compound, symmetry, method, wavenumber of the lowest-lying optical phonon at the Brillouin zone centre (negative if imaginary) [cm⁻¹]
LaAu2Si2, I4/mmm, HISS+SOC, 65.89